Simulation summary

| formula | case | functional | remark | O 1s binding energy shift in the initial-state approximation, relative to the O mean in the pristine film [eV] | defect-induced initial-state shift in the O 1s binding energy of the same atom [eV] |
|---|---|---|---|---|---|
| amorphous multicomponent oxide with In, Ga and Zn cations in a mole ratio of 1:1:2 | O atom (bonded to 2 In and 2 Zn; 3.90 Å from the defect) at an O vacancy holding one H (charge +1; as H on metal; the missing O was bonded to 3 In and 1 Zn; nearest metals Zn at 1.9 Å, In at 2.2 Å, In at 2.3 Å, In at 2.7 Å and Zn at 3.6 Å) | DFT-r2SCAN | not checked against measurements; a learned potential made the glass; includes a lasting rearrangement of the glass; without the cell's charged background, about 0.2 eV higher per unit of positive charge; with the core hole its sign may differ | -0.22 | -0.21 |
| amorphous InGaZnO4 | O atom (bonded to 2 In and 1 Ga; 3.98 Å from the defect) at an O vacancy holding two H (charge +2; as one H on metal and a hydroxyl; the missing O was bonded to 2 Ga and 1 Zn; nearest metals Ga at 2.0 Å, Zn at 2.1 Å, Ga at 2.5 Å, Ga at 3.1 Å and In at 3.4 Å) | DFT-r2SCAN | not checked against measurements; a learned potential made the glass; without the cell's charged background, about 0.2 eV higher per unit of positive charge; with the core hole its sign may differ | -0.06 | 0.42 |
| amorphous multicomponent oxide with In, Ga and Zn cations in a mole ratio of 1:3:2 | O atom (bonded to 2 Ga and 1 Zn; 2.78 Å from the defect) at interstitial H (charge -1; as H on metal; nearest metals Zn at 1.6 Å, In at 2.1 Å, Ga at 2.4 Å, Ga at 3.1 Å and Ga at 3.2 Å) | DFT-r2SCAN | not checked against measurements; a learned potential made the glass; usually not the lowest form at this charge; includes a lasting rearrangement of the glass; without the cell's charged background, about 0.2 eV higher per unit of positive charge; with the core hole its sign may differ | 0.29 | -0.13 |
| amorphous Ga$_2$O$_3$ | O atom (bonded to 3 Ga; 3.30 Å from the defect) at an O vacancy (charge +2; the missing O was bonded to 3 Ga; nearest metals Ga at 1.9 Å, Ga at 2.0 Å, Ga at 2.1 Å, Ga at 2.7 Å and Ga at 2.9 Å) | DFT-r2SCAN | not checked against measurements; a learned potential made the glass; without the cell's charged background, about 0.2 eV higher per unit of positive charge; with the core hole its sign may differ | 0.59 | 0.10 |
| amorphous In-Ga-Zn oxide (In:Ga:Zn = 10:1:1) | O atom (bonded to 3 In; 3.19 Å from the defect) at interstitial H (charge -1; as a hydroxyl; nearest metals Zn at 2.5 Å, In at 2.6 Å, In at 2.7 Å, In at 3.4 Å and In at 3.6 Å) | DFT-r2SCAN | not checked against measurements; a learned potential made the glass; it may ionize in a larger cell; metals trap two of the electrons, and in HSE06 such forms are almost never as stable as charge +1; includes a lasting rearrangement of the glass; without the cell's charged background, about 0.2 eV higher per unit of positive charge; with the core hole its sign may differ | -0.06 | -0.04 |
| amorphous multicomponent oxide with In, Ga and Zn cations in a mole ratio of 3:1:2 | O atom (bonded to 2 In and 2 Zn; 2.77 Å from the defect) at an O vacancy holding two H (charge 0; as two H on metals; the missing O was bonded to 4 In; nearest metals In at 1.9 Å, In at 2.2 Å, In at 2.4 Å, In at 2.4 Å and Ga at 3.4 Å) | DFT-r2SCAN | not checked against measurements; a learned potential made the glass; with the core hole its sign may differ | 0.39 | 0.07 |
| amorphous multicomponent oxide with In, Ga and Zn cations in a mole ratio of 2:1:2 | O atom (bonded to 2 In and 1 Zn; 2.67 Å from the defect) at an O vacancy (charge +2; the missing O was bonded to 1 In, 1 Ga and 1 Zn; nearest metals Zn at 2.3 Å, Ga at 2.7 Å, In at 3.0 Å, In at 3.1 Å and Ga at 3.4 Å) | DFT-r2SCAN | not checked against measurements; a learned potential made the glass; without the cell's charged background, about 0.2 eV higher per unit of positive charge; with the core hole its sign may differ | -0.09 | 0.35 |
| a-In-Ga-O (cation ratio In:Ga = 3:1) | O atom (bonded to 2 In and 1 Ga; 3.97 Å from the defect) at interstitial H (charge -1; as a hydroxyl; nearest metals In at 2.7 Å, In at 2.7 Å, In at 2.7 Å, In at 2.8 Å and In at 2.9 Å) | DFT-r2SCAN | not checked against measurements; a learned potential made the glass; it may ionize in a larger cell; metals trap two of the electrons, and in HSE06 such forms are almost never as stable as charge +1; without the cell's charged background, about 0.2 eV higher per unit of positive charge; with the core hole its sign may differ | 0.02 | 0.19 |
| amorphous multicomponent oxide with In, Ga and Zn cations in a mole ratio of 3:1:1 | O atom (bonded to 1 In and 2 Ga; 3.75 Å from the defect) at an O vacancy holding one H (charge +1; as H on metal; the missing O was bonded to 2 In and 1 Zn; nearest metals In at 1.8 Å, Zn at 1.9 Å, In at 2.1 Å, In at 3.3 Å and Zn at 3.4 Å) | DFT-r2SCAN | not checked against measurements; a learned potential made the glass; includes a lasting rearrangement of the glass; without the cell's charged background, about 0.2 eV higher per unit of positive charge; with the core hole its sign may differ | -0.36 | -0.09 |
| a-In-Zn-O (cation ratio In:Zn = 1:1) | O atom (bonded to 3 In and 1 Zn; 3.54 Å from the defect) at interstitial H (charge +1; as a hydroxyl; nearest metals In at 2.5 Å, In at 2.6 Å, In at 2.9 Å, In at 3.2 Å and Zn at 3.2 Å) | DFT-r2SCAN | not checked against measurements; a learned potential made the glass; includes a lasting rearrangement of the glass; without the cell's charged background, about 0.2 eV higher per unit of positive charge; with the core hole its sign may differ | -0.01 | 0.03 |
| amorphous In-Ga-Zn oxide (In:Ga:Zn = 1:2:1) | O atom (bonded to 1 In and 2 Ga; 3.79 Å from the defect) at an O vacancy (charge 0; the missing O was bonded to 2 Ga and 1 Zn; nearest metals Zn at 1.6 Å, Ga at 1.6 Å, Ga at 1.6 Å, Ga at 3.1 Å and Ga at 3.3 Å) | DFT-r2SCAN | not checked against measurements; a learned potential made the glass; with the core hole its sign may differ | 0.20 | -0.04 |
| amorphous In$_2$O$_3$ | O atom (bonded to 4 In; 3.74 Å from the defect) at interstitial H (charge -1; as a hydroxyl; nearest metals In at 2.3 Å, In at 2.6 Å, In at 2.7 Å, In at 2.8 Å and In at 3.0 Å) | DFT-r2SCAN | not checked against measurements; a learned potential made the glass; it may ionize in a larger cell; metals trap two of the electrons, and in HSE06 such forms are almost never as stable as charge +1; includes a lasting rearrangement of the glass; without the cell's charged background, about 0.2 eV higher per unit of positive charge; with the core hole its sign may differ | -0.34 | -0.86 |
| amorphous multicomponent oxide with In, Ga and Zn cations in a mole ratio of 4:2:3 | O atom (bonded to 1 In, 1 Ga and 2 Zn; 3.52 Å from the defect) at an O vacancy (charge +2; the missing O was bonded to 3 In and 1 Ga; nearest metals In at 2.0 Å, In at 2.4 Å, In at 2.7 Å, Ga at 2.9 Å and In at 3.2 Å) | DFT-r2SCAN | not checked against measurements; a learned potential made the glass; without the cell's charged background, about 0.2 eV higher per unit of positive charge; with the core hole its sign may differ | -0.29 | -0.16 |
| a-Ga-Zn-O (cation ratio Ga:Zn = 2:1) | O atom (bonded to 2 Ga and 1 Zn; 2.19 Å from the defect) at an O vacancy holding one H (charge -1; as H on metal; the missing O was bonded to 2 Ga and 2 Zn; nearest metals Ga at 1.1 Å, Ga at 1.7 Å, Zn at 2.5 Å, Ga at 3.2 Å and Zn at 3.4 Å) | DFT-r2SCAN | not checked against measurements; a learned potential made the glass; metals trap two of the electrons, and in HSE06 such forms are almost never as stable as charge +1; includes a lasting rearrangement of the glass; without the cell's charged background, about 0.2 eV higher per unit of positive charge; with the core hole its sign may differ | -0.01 | 0.27 |
| amorphous multicomponent oxide with In, Ga and Zn cations in a mole ratio of 2:2:1 | O atom (bonded to 3 In and 1 Ga; 2.52 Å from the defect) at interstitial H (charge +1; as a hydroxyl; nearest metals In at 2.5 Å, In at 2.7 Å, In at 2.7 Å, In at 2.7 Å and Zn at 2.7 Å) | DFT-r2SCAN | not checked against measurements; a learned potential made the glass; includes a lasting rearrangement of the glass; without the cell's charged background, about 0.2 eV higher per unit of positive charge; with the core hole its sign may differ | -0.40 | -0.01 |
| amorphous multicomponent oxide with In, Ga and Zn cations in a mole ratio of 5:1:3 | O atom (bonded to 2 In and 2 Zn; 3.31 Å from the defect) at interstitial H (charge -1; as H on metal; nearest metals In at 1.8 Å, Zn at 1.9 Å, In at 2.7 Å, Zn at 2.8 Å and Zn at 3.6 Å) | DFT-r2SCAN | not checked against measurements; a learned potential made the glass; usually not the lowest form at this charge; without the cell's charged background, about 0.2 eV higher per unit of positive charge; with the core hole its sign may differ | -0.14 | -0.17 |
| amorphous multicomponent oxide with In, Ga and Zn cations in a mole ratio of 5:1:6 | O atom (bonded to 1 In and 3 Zn; 3.99 Å from the defect) at interstitial H (charge -1; as a hydroxyl; nearest metals Zn at 2.4 Å, In at 2.6 Å, In at 2.8 Å, In at 2.9 Å and In at 3.1 Å) | DFT-r2SCAN | not checked against measurements; a learned potential made the glass; metals trap two of the electrons, and in HSE06 such forms are almost never as stable as charge +1; includes a lasting rearrangement of the glass; without the cell's charged background, about 0.2 eV higher per unit of positive charge; with the core hole its sign may differ | 0.46 | 0.20 |
| a-In-Ga-O (cation ratio In:Ga = 1:1) | O atom (bonded to 4 In; 2.58 Å from the defect) at an O vacancy holding one H (charge +1; as H on metal; the missing O was bonded to 2 In and 1 Ga; nearest metals In at 1.8 Å, In at 2.0 Å, Ga at 2.8 Å, In at 3.6 Å and Ga at 3.7 Å) | DFT-r2SCAN | not checked against measurements; a learned potential made the glass; includes a lasting rearrangement of the glass; without the cell's charged background, about 0.2 eV higher per unit of positive charge; with the core hole its sign may differ | -0.01 | -0.16 |
| a-In-Zn-O (cation ratio In:Zn = 1:5) | O atom (neighbours Zn at 2.03 Å (which has 4 O), In at 2.15 Å (5 O), In at 2.21 Å (5 O), In at 2.28 Å (6 O); 2.7 Å from the defect) at an O vacancy (charge 0; the missing O was bonded to 1 In and 3 Zn; nearest metals Zn at 1.7 Å, Zn at 1.8 Å, Zn at 2.1 Å, In at 2.2 Å and Zn at 2.9 Å) | DFT-r2SCAN | not checked against measurements; a learned potential made the glass; it may ionize in a larger cell; with the core hole its sign may differ | 0.57 | 0.47 |